DFT results

| Formula | System | Functional | Remark | Nuclear quadrupole coupling constant C_Q of ¹⁷O [MHz] |
|---|---|---|---|---|
| InGaZnO4 (amorphous, low density, 5.53 g/cm³) | O atom (bonded to 3 Ga; 2.83 Å from the defect) at interstitial H (charge +1; as a hydroxyl; nearest metals Ga at 2.4 Å, In at 2.7 Å, Ga at 2.8 Å, Zn at 2.9 Å and In at 3.5 Å) | HSE06 on r2SCAN geometries | such values missed their lab check; a learned potential made the glass | -4.30 |
| In-Ga-Zn oxide (amorphous, 2:1:1 metal atomic ratio) | O atom (bonded to 1 In, 1 Ga and 1 Zn; 3.12 Å from the defect) at an O vacancy (charge +2; the missing O was bonded to 1 In and 2 Ga; nearest metals In at 2.1 Å, Ga at 2.6 Å, Ga at 2.7 Å, Zn at 3.2 Å and In at 3.3 Å) | LAK on r2SCAN geometries | such values missed their lab check; a learned potential made the glass | 5.48 |